r2SCAN on r2SCAN+rVV10 geometries run on bare Mo(110), surface Mo atom (bonded to 10 Mo, and to S of the adsorbate; level with the adsorbate-free surface's top heavy atom; one of 2 alike) beside intact adsorbed PhSH, coverage 0.89 per nm² (remark: at best metastable, as a reacted form is lower) finished: atoms-in-molecules (AIM) charge on Mo in the ground state = 0.14 e, final-state partial charge on Mo from Bader analysis, including the charge of the core hole = -0.32 e, difference between the highest and lowest initial-state Mo 3d5/2 shifts of like atoms = 0.14 eV